Calculated properties

NbCoRu(110) (space group Imma) by r2SCAN -> surface energy γ 2.66 J m-2
As$_4$S$_4$(10$\bar{2}$) (space group C2/c) by r2SCAN+rVV10 -> surface energy γ 0.19 J m-2
gray antimony (Sb), (02$\bar{2}$1) surface plane by r2SCAN (remark: perhaps lowered by a distortion) -> surface energy γ 0.27 J m-2
MgHf$_2$N$_3$(101) (space group Pnma) by r2SCAN -> surface energy γ 1.76 J m-2
Zr$_4$GeC$_2$(131) (space group Cmcm) by r2SCAN+rVV10 -> surface energy γ 2.19 J m-2
Ba$_8$Sr$_7$Bi$_8$In$_8$RhO$_{48}$(010) (space group P1) by r2SCAN -> surface energy γ 0.94 J m-2
Ba$_5$(BO$_3$)$_3$(CN) (space group C222$_1$), (010) surface plane by r2SCAN -> surface energy γ 0.75 J m-2
PbGe$_3$Se$_4$(001) (space group Pm) by r2SCAN+rVV10 -> surface energy γ 0.29 J m-2
La$_4$Cu$_3$Si(101) (space group Pm) by r2SCAN -> surface energy γ 0.81 J m-2
CaCo2Ge2 (space group I4/mmm), (105) surface by r2SCAN -> surface energy γ 1.25 J m-2
ScRh$_{16}$Pt$_7$(021) (space group Cm) by r2SCAN -> surface energy γ 2.38 J m-2
η-Ti$_4$Zn$_2$N(100) by r2SCAN -> surface energy γ 2.12 J m-2
Ba$_2$BiInS$_5$(110) (space group Cmc2$_1$) by r2SCAN+rVV10 -> surface energy γ 0.74 J m-2
Bi$_{14}$O$_{20}$(SO$_4$) (space group Cm), (010) surface plane by r2SCAN -> surface energy γ 0.64 J m-2
MgCu$_5$(331) (space group F$\bar{4}$3m) by r2SCAN -> surface energy γ 1.47 J m-2
Mn$_9$Fe$_4$Ga$_{11}$(010) (space group Cmmm) by r2SCAN -> surface energy γ 1.44 J m-2
Cu2MgSnTe4 (space group I-4), (114) surface by r2SCAN (remark: may be polar) -> surface energy γ 0.42 J m-2
Sc$_7$As$_2$Te$_2$(051) (space group Imm2) by r2SCAN+rVV10 -> surface energy γ 1.13 J m-2
Y$_3$Si$_5$(133) (space group Fdd2) by r2SCAN -> surface energy γ 1.05 J m-2
HfVIr(001) (space group Imma) by r2SCAN -> surface energy γ 2.72 J m-2
Heusler Ni$_2$ZrGa(331) (space group Fm$\bar{3}$m), no spin by r2SCAN -> surface energy γ 1.88 J m-2
ZrVMo(110) (space group Imma) by r2SCAN -> surface energy γ 2.51 J m-2
Be$_{15}$Sn$_{16}$CP$_{32}$(111) (space group P$\bar{4}$) by r2SCAN -> surface energy γ 0.81 J m-2
6R-CaSi$_2$(10$\bar{1}$7) by r2SCAN -> surface energy γ 0.82 J m-2
BaAg$_2$Sn$_2$(112) (space group I4/mmm) by r2SCAN -> surface energy γ 0.64 J m-2
CrVO4-type VPO$_4$(011) (space group Cmcm) by r2SCAN+U -> surface energy γ 1.09 J m-2
ZrCl(0001) (space group R$\bar{3}$m) by r2SCAN+D4 -> surface energy γ 0.09 J m-2
MgNiIn$_4$(110) (space group I4/mcm), no spin by r2SCAN -> surface energy γ 0.62 J m-2
K$_2$GeSe$_4$(100) (space group P2$_1$/c) by r2SCAN+rVV10 -> surface energy γ 0.17 J m-2
Rb$_2$MgV$_2$O$_7$(101) (space group P$\bar{4}$2$_1$m) by r2SCAN+U -> surface energy γ 0.47 J m-2
Cu$_4$ZrTe$_4$(112) (space group I$\bar{4}$2m) by r2SCAN+rVV10 -> surface energy γ 0.61 J m-2
AgCd2GaS4 (space group Pmn21), (110) surface by r2SCAN -> surface energy γ 0.35 J m-2